Simulation summary

r2SCAN+rVV10 predicts that the reaction [C6H5N]H* + Ru(acac)3 → [C6H5N]Ru(acac)2* + Hacac (Ru(acac)3 = tris(acetylacetonato)ruthenium) at a full inhibitor layer of aniline (bound by aniline → C6H6N* + ½ H2; 1.9 per nm²) on clean (0001) facet of Ru (1.57 nm² periodic slab model) has a Bader charge of the reacting N atom at the transition state of -1.18 e, a Bader charge of the reacting H atom at the transition state of 0.61 e, a Bader charge of the reacting Ru atom at the transition state of 1.51 e and a Bader charge of the reacting O atom at the transition state of -1.23 e.
r2SCAN+rVV10 predicts that the reaction [C2H6N]* + RuCpEt(CO)2 → [C2H6N]Ru(C5H5)Et(CO)* + CO (RuCpEt(CO)2 = dicarbonyl(cyclopentadienyl)(ethyl)ruthenium) at a full inhibitor layer of bis(dimethylamino)dimethylsilane (bound by SiMe2(NMe2)2 → SiC4H12N* + C2H6N*; 1.1 per nm²), less one molecule per cell, on bare TiN(100) (1.78 nm² cell) (remark: an unconfirmed saddle) has a Bader charge of the reacting N atom at the transition state of -1.08 e, a Bader charge of the reacting Ru atom at the transition state of 0.83 e and a Bader charge of the reacting C atom at the transition state of 0.85 e.
r2SCAN+rVV10 gives the reaction N-H* + Ru(tmm)(CO)3 → N-Ru(CO)3(tmm·H)* (Ru(tmm)(CO)3 = tricarbonyl(trimethylenemethane)ruthenium) at a full inhibitor layer of pinacolborane (bound by HBpin + H* → BC6H12O2* + H2; 1.7 per nm²) on amorphous Si3N4 with 4.3×10¹⁴ cm⁻² NH2 and 4.3×10¹⁴ cm⁻² NH (1.16 nm² periodic slab model) (remark: one patch of a glass that a learned potential made; the slab has a lower form) a Bader charge of the reacting N atom at the transition state of -1.56 e, a Bader charge of the reacting H atom at the transition state of 0.41 e, a Bader charge of the reacting Ru atom at the transition state of 0.93 e and a Bader charge of the reacting C atom at the transition state of -0.10 e.